DFT results

[PBEsol] perovskite SrTiO₃ with 1 Ti replaced by Hf in a supercell of 4 formula units, +2% biaxially strained (110) layer, P1 symmetry, pseudocubic setting with a ≤ b, single domain, fixed cell at 0 K (remark: the same calculation in r2SCAN+rVV10 missed its lab check; a very soft mode makes the permittivity uncertain normal to the film; for one orientation of the dopants; the cell is polar, so this may be a frozen ferroelectric's response; omits the quantum motion that keeps real SrTiO3 non-polar): smallest principal value of the zero-frequency dielectric tensor = 47.8, intermediate principal component of the diagonalized static dielectric tensor = 69.8, static dielectric constant κ along the highest-permittivity principal axis = 95.4
[LAK on r²SCAN geometries] F-43m InAs containing 2.8×10²⁰ cm⁻³ of Se_As defects (1.56% of As sites), periodic doping, neutral charge state, lattice vectors held at pristine r2SCAN+rVV10 values, SOC off (remark: not checked against measurements): free-electron density normalized to the dopant density (n/N_dop) = 1
[PBEsol ΔSCF on r²SCAN+rVV10 geometries] uncovered (0001) face of ruthenium, I atom (bonded to 3 Ru of the surface) of reacted TiI4 (split into I3Ti (on Ru) and I (on Ru)), adsorbate coverage of 0.99 per nm² (remark: not checked against measurements; other products may be lower): core-level I 3d5/2 binding-energy shift (relative to I bonded to Ti in gaseous titanium tetraiodide, after adding the adsorbate-free surface's work function) = -0.91 eV
[detailed balance with unit sticking on optB88-vdW//rev-vdW-DF2] N₂ adsorbed on Si-terminated PtSi(011) (axes b < a < c) (remark: the same calculation in rev-vdW-DF2 missed its lab check on binding energies): desorption rate constant at 200 °C, log10(k/s⁻¹) = 11.9, desorption rate constant at 300 °C, log10(k/s⁻¹) = 12.0, desorption rate constant at 400 °C, log10(k/s⁻¹) = 12.0
[RPBE//rev-vdW-DF2] RuCl(CO)₂* → Ru(CO)₂* + Cl* on Ru/Si-terminated RuSi(110) with the CsCl structure (remark: the saddle is mainly another motion than the bond's breaking): activation energy (Ea) relative to the adsorbed reactant state = 0.40 eV
[r²SCAN ΔSCF on r²SCAN+rVV10 geometries] amorphous Al2O3 with 7.2 OH per nm², surface O atom (bonded to H and Al, and to B of the adsorbate; 0.6 Å below the adsorbate-free surface's top heavy atom) beside intact adsorbed BMe3, coverage 0.90 per nm² (remark: its lab check passed, but had no case like this; one small patch, and a learned potential made the glass; the surface is metastable, as it has a lower form): binding energy Eb of the oxygen 1s level with respect to the vacuum level of the surface without adsorbates (calibrated to one measured line) = 537.34 eV, O 1s CLS relative to the substrate component = 1.31 eV, initial-state contribution to the O 1s core-level shift relative to the substrate peak = 0.62 eV, ΔBE_final(O 1s) vs. substrate peak = 0.69 eV
[PBEsol] O-doped wurtzite Ga₀.₇₅Sc₀.₂₅N with O on 6.25% of anion sites and charge-compensating vacancies on 2.08% of cation sites, 0 GPa, Ga₃₅Sc₁₂N₄₅O₃ quasirandom supercell, single configuration, one polar domain (remark: not checked against measurements): elastic modulus C11 = 271 GPa, elastic modulus C12 = 128 GPa, elastic modulus C13 = 111 GPa, elastic modulus C33 = 238 GPa, elastic modulus C44 = 71 GPa
[r2SCAN] N dopant at the O site of amorphous In-Ga-O with cation ratio In:Ga = 1:1, on a host O site, original nearest neighbours Ga (1.88 Å), Ga (1.90 Å) and In (2.18 Å) (remark: a learned potential made the glass; not checked against measurements, and a related check on crystals missed; a single hole may be bound too weakly; one site in one model; may include the glass's own relaxation): donor ionization energy (+/0) = 0.37 eV, transition level ε(0/-) measured down from the CBM = 0.90 eV, transition level ε(+/0) measured from the VBM = 1.20 eV, acceptor ionization energy (0/-) = 0.67 eV
[ωB97M-V//ωB97X-D3(BJ)] CF₂Br + Cl⁻ channel of DEA to gaseous CF₂ClBr (remark: not checked against measurements): 0 K thermochemical threshold energy = -0.10 eV
[CCSD(T)//ωB97X-D3(BJ)] dissociative electron ionisation of an isolated GeH₂Br₂ molecule giving neutral GeHBr₂, H⁺ and 2 outgoing electrons (remark: not checked against measurements): 0 K thermochemical threshold energy = 17.00 eV
[scalar-relativistic CCSD(T)] isolated neutral Ar–Tl diatomic system, lowest-energy electronic solution found, vs. two non-interacting atoms (remark: not checked against measurements; lacks spin-orbit coupling, which matters here): interaction potential at an internuclear distance of 2.8 Å = 0.264 eV, interaction potential at an internuclear distance of 3 Å = 0.101 eV, interaction potential at an internuclear distance of 3.25 Å = 0.011 eV
[RPBE//rev-vdW-DF2] SiHBr₃* → SiHBr₂* + Br* on C49 TiSi₂(021) (Si-terminated, a < c < b setting) (remark: not checked against measurements): reaction energy E_rxn, non-interacting separate adsorbates = -0.89 eV
[transition-state theory on r²SCAN-D4//PBE0-D3(BJ) with Lindemann falloff] the gas-phase reaction AlH2(Me-amd) → AlH(CH3NC(CH2)NCH3) + H2, Me-amd: N,N'-dimethylacetamidinate (remark: the same calculation in ωB97M-V missed its lab check on main-group rates): log10(k_uni/s⁻¹) at 300 °C, 100 Pa N₂ buffer gas = -6.5
[rev-vdW-DF2] CH₃CHCHC on the Sc/Si-terminated ScSi(010) surface (c < a < b setting) (remark: the program warned about an electronic state): minimum bond length from adsorbed-species carbon to surface silicon = 1.85 Å, minimum bond length from adsorbed-species carbon to surface scandium = 2.44 Å, minimum bond length from adsorbed-species hydrogen to surface scandium = 2.28 Å, longest C-C bond length in the adsorbate = 1.50 Å, longest C–H bond in the adsorbed species = 1.14 Å
[r²SCAN+rVV10] polar orthorhombic (Pca21) Hf0.5Zr0.5O2 with Ga on 3.12% of the cation sites, Sc on 3.12% of the cation sites and compensating vacancies on 1.56% of the O sites, stress-free, one quasi-random Hf15Zr15GaScO63 cell, uniform polarization reversal with oxygen crossing the cation planes, through Pbcm: transition-state volume per cation = 32.62 Å^3, theoretical energy gap (at the transition state) = 3.82 eV
[r2SCAN] β-silicon nitride [P6₃/m], lead replacing silicon, charge state 0: N Bader charge averaged over 3 atoms located 2.0 Å from the center of the defect = -1.98 e, Bader partial charge q on one nitrogen atom lying 2.1 Å from the defect center = -2.04 e, Bader partial charge q on one nitrogen atom lying 2.9 Å from the defect center = -2.31 e, Si Bader charge averaged over 2 atoms located 3.0 Å from the center of the defect = 3.09 e, Si Bader charge averaged over 3 atoms located 3.1 Å from the center of the defect = 3.09 e, Si Bader charge averaged over 3 atoms located 3.2 Å from the center of the defect = 3.09 e